| formula | space group | system | theory | result |
|---|---|---|---|---|
| RbAuSeS2 | C2/c | - | DFT-r2SCAN | lattice constant a 6.484 Å; lattice constant b 12.68 Å; lattice constant c 7.362 Å; density 4.834 g/cm³; mean distance to the nearest neighbour 2.473 Å; β of the conventional cell 105.1 ° |
| BaAgP | P-6m2 | -1.5% uniaxial strain along [0001] | DFT-HSE06 | lattice constant a 4.477 Å; lattice constant c 4.483 Å; density 5.895 g/cm³; mean distance to the nearest neighbour 2.863 Å; shortest distance from P to its first shell of neighbours 2.585 Å; longest distance from P to its first shell of neighbours 2.585 Å |
| ordered Cd0.5Zn0.5S | #115 | +0.8% uniaxial strain along [001] | DFT-r2SCAN | lattice constant a 3.943 Å; lattice constant c 5.756 Å; density 4.489 g/cm³; mean distance to the nearest neighbour 2.399 Å; shortest distance from Zn to its first shell of neighbours 2.355 Å; longest distance from Zn to its first shell of neighbours 2.355 Å |
| KRb2VO4 | #121 | at 2.5 GPa | DFT-r2SCAN | lattice constant a 6.738 Å; lattice constant c 6.762 Å; density 3.515 g/cm³; mean distance to the nearest neighbour 2.085 Å; mean distance from the Rb site to its 4 nearest neighbours 2.671 Å |
| SrZn2F6 | P-31m | - | DFT-HSE06 | lattice constant a 5.349 Å; lattice constant c 5.219 Å; density 4.268 g/cm³; mean distance to the nearest neighbour 2.086 Å; mean distance from Zn to its 6 nearest neighbours 2.040 Å |
| CaCuTeF | #129 | -1.5% biaxial strain in the (001) plane | DFT-HSE06 | lattice constant a 4.023 Å; lattice constant c 9.322 Å; density 5.507 g/cm³; mean distance to the nearest neighbour 2.518 Å; shortest distance from Te to its first shell of neighbours 2.659 Å; longest distance from Te to its first shell of neighbours 2.659 Å |
| CaAl2Ge2 | #12 | - | DFT-r2SCAN | lattice constant a 7.220 Å; lattice constant b 4.170 Å; lattice constant c 7.150 Å; density 3.692 g/cm³; mean distance to the nearest neighbour 2.637 Å; mean distance from Al to its 4 nearest neighbours 2.556 Å |
| Ti3NbPd2 | #123 | - | DFT-PBEsol | lattice constant a 3.204 Å; lattice constant c 9.194 Å; density 7.906 g/cm³; mean distance to the nearest neighbour 2.713 Å |